Simulation summary

The (010) surface of La2Cu(SeO3)4 (P21/c) was studied in r2SCAN+U+rVV10 (remark: perhaps lowered by a distortion), where its E_surf equals 0.66 J/m².
Within r2SCAN, CsI3Li2 (Cmcm, #63) is found to have a D_calc of 3.94 g/cm^3, an energy relative to the most stable decomposition products of 11 meV/atom and a cohesive energy per atom of 2.78 eV per atom.
BaCa2O6 (P-1, #2) was studied in r2SCAN, where its D_calc equals 4.21 g/cm^3, its energy relative to the most stable decomposition products equals 50 meV/atom and its cohesive energy per atom equals 4.67 eV per atom.
Within r2SCAN+rVV10, H2Mg4Mo2N10W3 (Cmcm, #63) is found to have a formation energy per atom of -0.93 eV per atom.